First-principles data

pair of neutral V and Cr atoms in vacuum, lowest-energy electronic solution found, head-on encounter, energy as E_CM; scalar-relativistic LDA (remark: not checked against measurements); distance of closest approach at 1000 eV: 0.503 Å; distance of closest approach at 3000 eV: 0.3373 Å